Calculated properties

| formula | symmetry | system | functional | remark | surface energy σ [J/m^2] |
|---|---|---|---|---|---|
| NbGaSi | #43 | (0 1 0)-oriented surface | DFT-r2SCAN | - | 1.93 |
| TiAuHg2 | #129 | (0 0 1)-oriented surface | DFT-r2SCAN | - | 0.38 |
| Cu3O4 | #2 | (1 1 -1)-oriented surface | DFT-r2SCAN | - | 0.55 |
| Li3TaTe4 | P-43m | (310) surface | r2SCAN+rVV10 | may be polar | 0.35 |